DFT results

C2 Lu2 O7 (P4₂/m) / r2SCAN+rVV10 / density 5.12 g/cm³ / cohesive energy 6.57 eV/atom
CsAg₇Bi₈F₃₂ (cesium silver bismuth fluoride) (I4/mmm), (101) surface plane / DFT (r2SCAN) / surface energy 0.32 J/m2
Li8Hf3TiN8 (P3m1), neutral N vacancy / DFT (r2SCAN) / change of the net moment by a vacancy 0.82 μB
Y₆Pt₇Zn intermetallic (R3̄), (213̄0) surface plane / DFT (r2SCAN) / surface energy 1.23 J/m2
MgSc₃Rh₄Te₄ (magnesium scandium rhodium telluride) (P4̄3m) / r2SCAN+rVV10 / bulk modulus 119 GPa
Ag23 As7 C1 Cd1 S32 (P1) / r2SCANh / formation energy -0.16 eV/atom
CoNi₃Pt₂ intermetallic (P2/c) / DFT (r2SCAN) / volume 12.4 Å³/atom
Cd1 Li4 Se4 Si2 Te3 (C2) / hybrid DFT (HSE06) / calculated band gap 3.04 eV